DFT results

When the wet-etch step in which liquid water breaks the Si-H bond of the silicon model cluster SiH(SiH3)2-H (2 further explicit waters, in pure water, direct path with no adduct) is calculated with ωB97M-V/SMD//B3LYP-D4 (remark: this method missed its lab check), the Gibbs energy barrier at 25 °C (largest rise from the reactants or any minimum reached first) is 145.8 kJ/mol and the log10 of the Eyring rate per bond in s⁻¹ (25 °C, in pure water) is -12.8. When Si-Si bond cleavage in SiH2(SiH3)-SiH3 (a cluster model of silicon) by NH2O⁻ in aqueous solution (3 further explicit waters, etchant at 1 mol/L, associative path) is calculated with LC-ωPBE-D3(BJ)/SMD//B3LYP-D4 (remark: this method missed its lab check), the Gibbs energy barrier at 25 °C (largest rise from the reactants or any minimum reached first) is 81.1 kJ/mol and the log10 of the Eyring rate per bond in s⁻¹ (25 °C, 1 mol/L of etchant) is -1.4. We ran PBE0-D3(BJ)/SMD//B3LYP-D4 on the aqueous cleavage of the Ge-Si bond of GeH2(SiH3)-SiH3 (a cluster model of SiGe) by HF with acetic acid (3 further explicit waters, etchant at 1 mol/L, its parts already together, direct path with no adduct) (remark: this method missed its lab check; ωB97M-V's barriers for Ge and SiGe are far above those from measured etch rates) and found that its Gibbs energy barrier at 25 °C (largest rise from the reactants or any minimum reached first) is 167.2 kJ/mol and its log10 of the Eyring rate per bond in s⁻¹ (25 °C, 1 mol/L of preassociated etchant) is -16.5. We ran LC-ωPBE-D3(BJ)/SMD//B3LYP-D4 on the aqueous cleavage of the Ge-Si bond of Ge(OSiH3)3-SiH3 (a cluster model of SiGe under its native oxide) by HF (3 further explicit waters, etchant at 1 mol/L, direct path with no adduct) (remark: this method missed its lab check; ωB97M-V's barriers for Ge and SiGe are far above those from measured etch rates) and found that its Gibbs energy barrier at 25 °C (largest rise from the reactants or any minimum reached first) is 199.6 kJ/mol and its log10 of the Eyring rate per bond in s⁻¹ (25 °C, 1 mol/L of etchant) is -22.2. When water attack on the SiN_x model cluster Si(NH2)2F-NHSiH3 in the aqueous phase with rupture of the Si–N bond (3 further explicit waters, in pure water, an alternative to the lowest path found, associative path) is calculated with PBE0-D3(BJ)/SMD//B3LYP-D4 (remark: this method missed its lab check; the vibrations don't confirm a saddle; ωB97M-V's Si-N barriers are far below those from measured etch rates), the Gibbs energy barrier at 25 °C (largest rise from the reactants or any minimum reached first) is 51.1 kJ/mol. When Si-N bond breaking in silicon nitride (modeled by the cluster Si(NH2)3-N(SiH3)2) by H2O with assistance from F⁻ in aqueous solution (3 further explicit waters, etchant at 1 mol/L, associative path) is calculated with ωB97M-V/C-PCM//B3LYP-D4 (remark: this method missed its lab check; ωB97M-V's Si-N barriers are far below those from measured etch rates), the Gibbs energy barrier at 25 °C (largest rise from the reactants or any minimum reached first) is 103.6 kJ/mol and the log10 of the Eyring rate per bond in s⁻¹ (25 °C, 1 mol/L of etchant) is -5.4. When rupture of the silicon–oxygen bond of the low-k organosilicate model compound Si(CH3)3-OSiH3 by the H2PO4⁻ anion in an aqueous medium (3 further explicit waters, etchant at 1 mol/L, direct path with no adduct) is calculated with ωB97M-V/C-PCM//B3LYP-D4 (remark: this method missed its lab check), the Gibbs energy barrier at 25 °C (largest rise from the reactants or any minimum reached first) is 117.5 kJ/mol and the log10 of the Eyring rate per bond in s⁻¹ (25 °C, 1 mol/L of etchant) is -7.8. We ran LC-ωPBE-D3(BJ)/SMD//B3LYP-D4 on water-induced Si–O bond rupture in the HSQ model compound SiH(OSiH3)2–OSiH3 in aqueous media (3 further explicit waters, in pure water, associative path) (remark: this method missed its lab check) and found that its Gibbs energy barrier at 25 °C (largest rise from the reactants or any minimum reached first) is 85.5 kJ/mol and its log10 of the Eyring rate per bond in s⁻¹ (25 °C, in pure water) is -2.2. When ethylenediamine-mediated aqueous Si–N bond hydrolysis in the Si(OH)3-N(SiH3)2 cluster model of SiN_x (3 further explicit waters, etchant at 1 mol/L, associative path) is calculated with r²SCAN-D4/SMD//B3LYP-D4 (remark: this method missed its lab check; ωB97M-V's Si-N barriers are far below those from measured etch rates), the Gibbs energy barrier at 25 °C (largest rise from the reactants or any minimum reached first) is 59.3 kJ/mol and the log10 of the Eyring rate per bond in s⁻¹ (25 °C, 1 mol/L of etchant) is 2.4. We ran LC-ωPBE-D3(BJ)/SMD//B3LYP-D4 on the aqueous cleavage of the In-O bond of In(OH)2(H2O)-OZn(OH)(H2O)2 (a cluster model of an oxide of In, Ga, Zn or Sn, such as IGZO or ITO) by oxalic acid (3 further explicit waters, etchant at 1 mol/L, a path on which the metal first binds the new group) (remark: this method missed its lab check; the metal has fewer neighbors than in many solids, so may react far more easily than its film; the metal may hold too few waters; ωB97M-V's barriers on metals are below measured ones; forms with a further bridge, which can be much lower, were left out) and found that its Gibbs energy barrier at 25 °C (largest rise from the reactants or any minimum reached first) is 37.9 kJ/mol and its log10 of the Eyring rate per bond in s⁻¹ (25 °C, 1 mol/L of etchant) is 6.1. When the aqueous-phase oxidation of GaCl2(H2O)-SbH2 (a model cluster for GaSb) with H2O2 at the Ga-Sb bond (3 further explicit waters, etchant at 1 mol/L, an alternative to the lowest path found, one-step oxidation) is calculated with PBE0-D3(BJ)/SMD//B3LYP-D4 (remark: this method missed its lab check; the metal has fewer neighbors than in many solids, so may react far more easily than its film; the metal may hold too few waters; ωB97M-V's barriers on metals are below measured ones), the Gibbs energy barrier at 25 °C (largest rise from the reactants or any minimum reached first) is 87.6 kJ/mol. We ran ωB97M-V/SMD//B3LYP-D4 on Ge–O bond cleavage in GeF3-OSiH3 (a cluster model of SiGe oxide) by HF and H3O⁺ in aqueous solution (3 further explicit waters, etchant at 1 mol/L, its parts already together, an alternative to the lowest path found, associative path) (remark: this method missed its lab check; rough, as a constrained structure stands in for a saddle; the vibrations don't confirm a saddle) and found that its Gibbs energy barrier at 25 °C (largest rise from the reactants or any minimum reached first) is 42.7 kJ/mol. We ran LC-ωPBE-D3(BJ)/SMD//B3LYP-D4 on the aqueous cleavage of the Zn-O bond of Zn(OH)(H2O)2-OGa(OH)2(H2O) (a cluster model of an oxide of In, Ga, Zn or Sn, such as IGZO or ITO) by HF (3 further explicit waters, etchant at 1 mol/L, a path on which the metal first binds the new group) (remark: this method missed its lab check; the metal has fewer neighbors than in many solids, so may react far more easily than its film; the metal may hold too few waters; ωB97M-V's barriers on metals are below measured ones; forms with a further bridge, which can be much lower, were left out) and found that its Gibbs energy barrier at 25 °C (largest rise from the reactants or any minimum reached first) is 28.0 kJ/mol and its log10 of the Eyring rate per bond in s⁻¹ (25 °C, 1 mol/L of etchant) is 7.9. We ran ωB97M-V/C-PCM//B3LYP-D4 on aqueous Ge-Si scission with HF2⁻ as the etching species (Ge(OH)3-SiH3 cluster for SiGe) (3 further explicit waters, etchant at 1 mol/L, associative path) (remark: this method missed its lab check; ωB97M-V's barriers for Ge and SiGe are far above those from measured etch rates) and found that its Gibbs energy barrier at 25 °C (largest rise from the reactants or any minimum reached first) is 156.8 kJ/mol and its log10 of the Eyring rate per bond in s⁻¹ (25 °C, 1 mol/L of etchant) is -14.7. When the aqueous hydrolysis of the germanium model compound Ge(GeH3)3-GeH3 at the Ge-Ge bond (3 further explicit waters, in pure water, direct path with no adduct) is calculated with ωB97M-V/C-PCM//B3LYP-D4 (remark: this method missed its lab check; rough, as its top isn't a saddle; ωB97M-V's barriers for Ge and SiGe are far above those from measured etch rates), the Gibbs energy barrier at 25 °C (largest rise from the reactants or any minimum reached first) is 217.4 kJ/mol and the log10 of the Eyring rate per bond in s⁻¹ (25 °C, in pure water) is -25.3. When H3PO4-mediated Si–O bond hydrolysis in Si(OH)F2–OSi(OH)3 (SiO2 cluster model) in water (3 further explicit waters, etchant at 1 mol/L, an alternative to the lowest path found, associative path) is calculated with LC-ωPBE-D3(BJ)/SMD//B3LYP-D4 (remark: this method missed its lab check), the Gibbs energy barrier at 25 °C (largest rise from the reactants or any minimum reached first) is 61.6 kJ/mol. When the oxidation by aqueous HO2⁻ of the Si-Si bond at a (100)-like SiF2-Si edge site of the H-terminated Si10 cage model of silicon (3 further explicit waters, etchant at 1 mol/L, multistep oxidation) is calculated with ωB97M-V/C-PCM//B3LYP-D4 (remark: this method missed its lab check; rough, as its top isn't a saddle), the Gibbs energy barrier at 25 °C (largest rise from the reactants or any minimum reached first) is 28.0 kJ/mol and the log10 of the Eyring rate per bond in s⁻¹ (25 °C, 1 mol/L of etchant) is 7.9. We ran DLPNO-CCSD(T)/CBS//B3LYP-D4 plus ωB97M-V/SMD solvation on the aqueous cleavage of the Ga-As bond of Ga(OH)2(H2O)-AsH2 (a cluster model of GaAs) by water (no further explicit waters, etchant at 1 mol/L, hydrolysis) (remark: this method missed its lab check; the metal has fewer neighbors than in many solids, so may react far more easily than its film; the metal may hold too few waters; ωB97M-V's barriers on metals are below measured ones) and found that its Gibbs energy barrier at 25 °C (largest rise from the reactants or any minimum reached first) is 107.4 kJ/mol and its log10 of the Eyring rate per bond in s⁻¹ (25 °C, in pure water) is -6.0. We ran r²SCAN-D4/SMD//B3LYP-D4 on Ge–Cl bond cleavage in Ge(OH)3-Cl by H2O in aqueous solution (3 further explicit waters, in pure water, an alternative to the lowest path found, associative path) (remark: this method missed its lab check) and found that its Gibbs energy barrier at 25 °C (largest rise from the reactants or any minimum reached first) is 19.6 kJ/mol. We ran LC-ωPBE-D3(BJ)/SMD//B3LYP-D4 on the reaction of NH3 with SiF3–OSiH3 (model compound for SiO2) that cleaves the Si–O linkage in aqueous solution (3 further explicit waters, etchant at 1 mol/L, an alternative to the lowest path found, associative path) (remark: this method missed its lab check; rough, as a constrained structure stands in for a saddle) and found that its Gibbs energy barrier at 25 °C (largest rise from the reactants or any minimum reached first) is 85.5 kJ/mol. When the hydrolytic cleavage of the Si-C bond in aqueous Si(CH3)3-CH3 (a cluster representing a low-k OSG dielectric) (3 further explicit waters, in pure water, dissociative path) is calculated with DLPNO-CCSD(T)/CBS//B3LYP-D4 plus ωB97M-V/SMD solvation (remark: this method missed its lab check), the Gibbs energy barrier at 25 °C (largest rise from the reactants or any minimum reached first) is 233.0 kJ/mol and the log10 of the Eyring rate per bond in s⁻¹ (25 °C, in pure water) is -28.0. We ran ωB97M-V/SMD//B3LYP-D4 on the aqueous cleavage of the Si-N bond of Si(NH2)2(OH)-NHSiH3 (a cluster model of silicon nitride) by OH⁻ with N(CH3)4⁺ (3 further explicit waters, etchant at 1 mol/L, its parts already together, associative path) (remark: this method missed its lab check; ωB97M-V's Si-N barriers are far below those from measured etch rates) and found that its Gibbs energy barrier at 25 °C (largest rise from the reactants or any minimum reached first) is 58.6 kJ/mol and its log10 of the Eyring rate per bond in s⁻¹ (25 °C, 1 mol/L of preassociated etchant) is 2.5. We ran ωB97M-V/SMD//B3LYP-D4 on the aqueous cleavage of the Si-N bond of SiF3-NHSi(OH)3 (a cluster model of silicon nitride) by OH⁻ (3 further explicit waters, etchant at 1 mol/L, an alternative to the lowest path found, associative path) (remark: this method missed its lab check; ωB97M-V's Si-N barriers are far below those from measured etch rates) and found that its Gibbs energy barrier at 25 °C (largest rise from the reactants or any minimum reached first) is 72.4 kJ/mol. When the reaction of HCl with Si(OSiH3)(OH)2–OSiH3 (model compound for SiO2) that cleaves the Si–O linkage in aqueous solution (3 further explicit waters, etchant at 1 mol/L, its parts already together, an alternative to the lowest path found, direct path with no adduct) is calculated with r²SCAN-D4/SMD//B3LYP-D4 (remark: this method missed its lab check), the Gibbs energy barrier at 25 °C (largest rise from the reactants or any minimum reached first) is 97.7 kJ/mol.